Calculated properties

amorphous 3:2:1 indium-gallium-zinc oxide, O atom (bonded to 3 In and 1 Zn; 2.69 Å from the defect) at an O vacancy (charge 0; the missing O was bonded to 3 In; nearest metals In at 1.7 Å, In at 2.0 Å, In at 2.3 Å, Ga at 3.0 Å and Ga at 3.5 Å) by LAK on r2SCAN geometries (remark: such values missed their lab check; a learned potential made the glass) → electric quadrupole coupling constant C_Q of the O-17 nucleus 3.14 MHz
the transition state of the gas-phase protolysis Ti(N(CH3)2)2Cl2 + HCOOH → Ti(N(CH3)2)2(HCOO)Cl + HCl, singlet path by ωB97X-D3(BJ) → distance between the H and Cl atoms of the bond being made 1.39 Å, Mayer bond order of the forming H-Cl bond 0.74
niobium disilicide [P6222, no. 180], freestanding 1.62 nm thick membrane with (10-10) surface orientation, made, 23 atomic planes thick, silicon outermost on each side, initially 0.66 Å from the silicon plane beneath, conduction along [0001] at 300 K by RPBE on rescaled r2SCAN geometries (remark: not checked against measurements) → ballistic electrical conductance per unit transverse length 5.85 G₀/nm, area-normalized ballistic conductance 0.278 ×10¹⁵ S/m², ballistic conductance per area normalized to the bulk value 0.818, conductivity ratio σ/σ_bulk assuming equal, constant relaxation times 0.316
polar orthorhombic (Pca21) ZrO2 with La on 6.25% of the cation sites and compensating vacancies on 1.56% of the O sites, (001) film at +1% biaxial strain, one quasi-random Zr30La2O63 cell, uniform polarization reversal with oxygen crossing the cation planes, through Pbcm by LDA (remark: the same calculation in r2SCAN+rVV10 missed its lab check; real films switch at far lower fields) → forward-switching intrinsic Ec, from the steepest gradient of the energy–polarization path 14.5 MV/cm, backward-switching intrinsic Ec, from the steepest gradient of the energy–polarization path 14.3 MV/cm
m-hafnia, In_{Hf}-Zr_{Hf} pair, charge +1, spin 1, about C1 symmetry, nucleus: Zr with 7 O at 2.04 to 2.22 Å, part of the defect, 2.15 Å from the atom with the most spin by PBEsol on HSE06 geometries (remark: the isotropic part lacks core polarization) → Zr-91 spin-dipolar hyperfine constant A_dip (A∥ = A_iso + 2A_dip) -0.17 MHz
α-cristobalite SiO2(101) with a single-silanol surface concentration of 4.9 × 10¹⁴ cm⁻², reaction O-H* + NbF5 → O-NbF4* + HF (first ligand exchange), simulation box cross-sectional area: 1.63 nm2 by HSE06-D3(BJ)//r2SCAN+rVV10 with a ωB97M-V cluster correction (remark: r2SCAN+rVV10 missed its lab check on barriers; the path ends above the lowest product, and the step's own rise may be far lower) → overall Ea (max. rise from any state to a later state, incl. desorption) 1.11 eV
amorphous ZrO2 on amorphous Al2O3, O atom (bonded to 2 Zr at 1.92 to 1.93 Å with an angle of 151°; 2.9 Å from the defect's centre; 2.9 Å into the amorphous ZrO2 from the interface) at an O vacancy (charge 0; 5.7 Å into the amorphous ZrO2 from the interface) in a stack by HSE06 ΔSCF (remark: atoms' shifts narrowly missed their lab check; one small model of the interface; includes a wider rearrangement of the stack) → ΔBE(O 1s) vs. the interior mean of defect-free amorphous ZrO2 -0.19 eV
indium phosphide [F-43m, no. 216], In-core undissociated 60° dislocation with Si on the P site,, Burgers vector 1/2⟨110⟩, line along ⟨110⟩, glide plane (111), core structure: glide set, with a 5/7 ring and a single period, one defect per 16.7 Å of line by r2SCAN (remark: this method missed its lab check in Si; includes the potential of a charged line, which depends on the cell) → segregation energy to the dislocation for charge state -1, sign chosen so that positive means attraction 0.70 eV
WO2 on the Si-terminated tetragonal WSi2(112) surface at an initial O coverage of 12.1 atoms/nm², slab area 1.24 × 10⁻¹⁴ cm² per cell by rev-vdW-DF2 (remark: this method missed its lab check on clean surfaces; the surface itself rearranges; the layer rearranges into a higher form than its reference, and a lower one may exist; an adsorbed state may be short-lived; may include a further rebuilding of the surface; the clean surface was searched harder than the layer) → E_ads − E_ads(clean surface), positive if weaker 1.01 eV
MoOCl4 on the Si-terminated tetragonal MoSi2(112) surface at an initial I coverage of 5.6 atoms/nm², slab area 1.24 × 10⁻¹⁴ cm² per cell by RPBE//rev-vdW-DF2 (remark: the same calculation in rev-vdW-DF2 missed its lab check on clean surfaces; the surface itself rearranges; the layer rearranges into a higher form than its reference, and a lower one may exist; it may split as it lands; the search may have missed a lower arrangement of the layer; it binds differently on the clean surface) → E_ads − E_ads(clean surface), positive if weaker 2.30 eV
bare hex-La2O3(0001), ordered monolayer of the thiol C18H38S (R-SH → RS* + H*, R = octadecyl, H* on a surface anion), packing density 2.99 molecules/nm², 2 per supercell by r2SCAN+rVV10 on rev-vdW-DF2 geometries (remark: not checked against measurements; includes a rearrangement of the surface) → average reaction energy per adsorbate (uncoated surface and gas as reference, negative = favourable) -2.76 eV
SiH3SiH2 on NiSi(111) with mixed Ni/Si termination and a dmap precoverage of 1.9 per nm², 1.54 nm² cell, dmap: 1-dimethylamino-2-propoxide by rev-vdW-DF2 (remark: this method missed its lab check on clean surfaces; the layer has a lower arrangement that the search missed) → formation energy relative to SiH4(g) and H2(g) -0.79 eV
V_GaH_3 complex near the Al2O3/GaN(0001) interface, 0.8 Å into the GaN from its (0001) gallium-face interface with Al2O3 (interface 1) by r2SCAN (remark: one site in one model; a metastable level in HSE06; the defect moves or rebonds away from this site; includes a wider rearrangement of the stack; an unsure charge correction; its depth differs with its charge; the same calculation in HSE06 missed its lab check) → +5/+4 trap level above the GaN valence band edge 0.09 eV
amorphous 2:3:1 indium-gallium-zinc oxide, Zn atom (bonded to 4 O at 1.87 to 2.15 Å), pristine structure from quench run 8 by LAK on r2SCAN geometries (remark: such values missed their lab check; a learned potential made the glass) → ⁶⁷Zn C_Q 34.7 MHz
TiSi [Pnma], antisite disorder, long-range order parameter 0.50, where 1 is ordered and 0 random, begun with parallel moments, atoms at rest, averaged over directions by LDA + Kubo-Greenwood on PBEsol geometries (remark: not checked against measurements; the lattice partly rebuilt itself on relaxing; a cell changed shape, which a film might not allow; relaxed without spin) → single-spin-channel residual resistivity ρ0 (spin parallel to the initial magnetisation) 370 μΩ-cm, spin-down residual resistivity (spin antiparallel to the initial moments) 370 μΩ-cm
MoOCl4 adsorbed on Mo(110) precovered with 5.3 CO per nm², 1.12 nm² cell by RPBE//rev-vdW-DF2 (remark: the same calculation in rev-vdW-DF2 missed its lab check on clean surfaces; a pose with a barely broken bond is lower; an adsorbed state may be short-lived; it may split as it lands) → binding energy to the surface (negative if bound) -3.01 eV, E_ads − E_ads(clean surface), positive if weaker 0.88 eV
HNMe2 adsorbed on AlN(10-10), with one F on each top Al and one H on each top N, molecular adsorption, coverage 1.08 nm⁻² by r2SCAN+rVV10 (remark: not checked against measurements) → ΔE_ads (negative means binding) -0.87 eV
Ru [Fm-3m], in shear on (111) along [-1-12], other stresses relaxed by r2SCAN (remark: past the first instability in r2SCAN) → strain energy at 28% shear strain 487.2 meV/atom
the gas-phase protolysis Mo(CH2CHCH2)Cp(CO)2 + CH3CH(CH3)OH → Mo(CH3CH(CH3)O)Cp(CO)2 + CH3CHCH2 by transition-state theory with Eckart tunneling on PBE0-D3(BJ)//ωB97X-D3(BJ) (remark: the same calculation in ωB97M-V missed its lab check on rates) → log10 rate constant (cm3 molecule-1 s-1, 100 °C, high-P limit) -27.4, log10 rate constant (cm3 molecule-1 s-1, 200 °C, high-P limit) -25.0, log10 rate constant (cm3 molecule-1 s-1, 300 °C, high-P limit) -23.4, log10 rate constant (cm3 molecule-1 s-1, 400 °C, high-P limit) -22.2
perovskite CaTiO3:Zn,Ta (1 Zn_Ti + 2 Ta_Ti per 8 f.u.), minimum-energy configuration among those sampled, fully optimized, P1 symmetry, a ≤ b ≤ c in pseudocubic notation by PBEsol (remark: the same calculation in r2SCAN+rVV10 missed its lab check; the cell is polar, so this may be a frozen ferroelectric's response) → soft-mode frequency along the a axis 68 cm^-1, wavenumber of the soft transverse optical phonon polarised along b 68 cm^-1, frequency of the soft mode polarized along c 95 cm^-1, fraction of the a-axis ionic permittivity due to the soft mode 0.28, ratio of the soft-mode dielectric strength to the ionic permittivity along b 0.43, Δε_soft/ε_ion along c 0.11
cluster of 2 magnesium atoms on the bare (001) face of C54 TiSi2, most stable structure located, not reacted with the substrate by PBEsol (remark: the same calculation in r2SCAN+rVV10 missed its lab check; rests on an intact structure that is metastable against reacting with the surface; the thin slab distorts; the surface is metastable, as it has a lower form) → Eb = [n E_adatom/slab − E_cluster/slab − (n − 1) E_slab]/n 0.23 eV, energy to remove one atom from the cluster as an isolated adatom 0.47 eV, formation energy per atom relative to the bulk metal 0.30 eV, Eb = (E_slab + n E_atom − E_cluster/slab)/n 1.41 eV
cubic yttria, Ni_{Y}, charge 0, spin 1/2, on the Y site with 6 O at a mean 2.28 Å, about Ci symmetry, nucleus: Y with 6 O at 2.24 to 2.33 Å, 3.96 Å from the atom with the most spin, mean of 2 alike by r2SCAN on HSE06 geometries (remark: hardly checked against measurements for such a metal; the isotropic part lacks core polarization) → isotropic part of the ⁸⁹Y hyperfine tensor 0.91 MHz, ⁸⁹Y dipolar hyperfine coupling constant T (A∥ = A_iso + 2T) 0.29 MHz
N6Ta5 [P63/mcm, no. 193], Fe_{N} by r2SCAN → Fe Bader charge 0.47 e, magnetic moment on the Fe atom 2.77 μ_B, relaxation volume ΔV_rel 2.1 Å^3, minimum Fe-N distance 2.21 Å, minimum Fe-Ta distance 2.61 Å
thermal ALD of Ir on Ir(211) using sequential pulses of CpIr(cod), O3 and H2, doses: 10 Pa for 2 s then 100 Pa for 10 s then 100 Pa for 10 s, with 5 s purges, cod: 1,5-cyclooctadiene by a mean-field microkinetic model on rev-vdW-DF2 (worse than guessing on published processes) (remark: this model missed its lab check; every site acts as a step edge in the model; the precursor already loosens a ligand as it lands; the model has no sink for the precursor's carbon, so any that stays limits growth; rests on which adsorbates are assumed to crowd each other; the precursor may go on decomposing, so the real window may end far lower; the film may be impure; by-products leave only because the model's crowding weakens their binding) → bottom of the ALD process temperature window, scan of 50–400 °C 125 °C
O-site F in amorphous Ga-Zn mixed oxide ([Ga]:[Zn] = 5:1), at the oxygen site whose three bonds to gallium measured 1.81, 1.87 and 1.96 Å before defect formation by HSE06 (remark: a learned potential made the glass; not checked against measurements; one site in one model) → Fermi level, counted upwards from the conduction band minimum, at which the ion takes two electrons and parts into a neutral O vacancy and a distant ion (charge +1) -0.13 eV
gas-phase oxidative addition Ru(dmbd)(CO)2 + CH3OH → RuH(CH3O)(dmbd)(CO)2, dmbd: 2,3-dimethylbutadiene by ωB97M-V//ωB97X-D3(BJ) (remark: this method missed its lab check on transition metals' reaction enthalpies; a species has a lower, rearranged form) → H(products) − H(reactants) at 298 K -3.4 kJ/mol, reaction free energy ΔG at 100 °C and 1 bar 63.4 kJ/mol, reaction free energy ΔG at 200 °C and 1 bar 81.0 kJ/mol, reaction free energy ΔG at 300 °C and 1 bar 98.4 kJ/mol, reaction free energy ΔG at 400 °C and 1 bar 115.6 kJ/mol
hydroxylated (001) face of anatase-phase TiO2 bearing 4.7 terminal OH groups per square nanometer, surface O atom (bonded to H and Ti, and to In of the adsorbate; donating an H bond to O; 0.1 Å below the adsorbate-free surface's top heavy atom) beside intact adsorbed InMe3, surface concentration Γ = 0.78 nm⁻² by PBEsol ΔSCF on r2SCAN+rVV10 geometries (remark: its lab check passed, but had no case like this; the real surface's full reconstruction is left out) → BE(O 1s) relative to E_vac of the surface prior to adsorption (single-line experimental calibration) 536.42 eV, O 1s CLS relative to the substrate component 0.74 eV
diamond-cubic Ge [Fd-3m], C on Ge's site next to interstitial O, at the measured lattice, charge 0, Cs symmetry, local vibrational mode: the 5th highest of 5 by r2SCAN → harmonic ¹⁶O → ¹⁸O isotope shift for the defect O atom -11.5 cm^-1
cubic diamond (carbon), Mg_{C}-O_{C} pair, charge 0, spin 1, about Cs symmetry, nucleus: Mg with 1 O at 1.73 Å and 10 C at 1.83 to 2.59 Å, part of the defect, 2.43 Å from the atom with the most spin by DD-PBE0 on HSE06 geometries (remark: the ground state is unsure) → CQ(²⁵Mg) 29.9 MHz, Voronoi spin population of the atom 0.069 electrons
gaseous Zr(NMe2)3(SMe), name: tris(dimethylamido)(methanethiolato)zirconium by binary-encounter-Bethe (BEB) theory on Hartree-Fock orbitals with an ωB97M-V threshold (remark: not checked against measurements) → maximum total electron-impact ionization cross section 33.9 Å², electron ionization (EI) cross-section peak energy 74 eV
divanadium nitride [P-31m, no. 162], vacancy-assisted Ga migration, V-site substitutional–vacancy pair, vacancy also on the V site by RPBE on r2SCAN geometries (remark: the same calculation in r2SCAN missed its lab check) → activation energy of diffusion at a fixed vacancy concentration 2.29 eV
amorphous In-Ga oxide (In:Ga = 1:5), Ga atom (bonded to 4 O; 3.83 Å from the defect) at an O vacancy holding one H (charge +1; as H on metal; the missing O was bonded to 3 Ga; nearest metals Ga at 2.0 Å, Ga at 2.1 Å, Ga at 2.2 Å, In at 3.5 Å and In at 3.7 Å) by LAK on r2SCAN geometries (remark: such values missed their lab check; a learned potential made the glass; the sign means little, as η is near 1) → NQCC C_Q for Ga-71 15.5 MHz